crystal; functional; remark; shortest Sn–Sn interatomic distance [Å]
Σ17 (530)[001] symmetric tilt grain boundary in β-Sn; r²SCAN; "r2SCAN puts another bulk phase lower; may depend on the cell's size; the boundary is a wide layer"; 2.98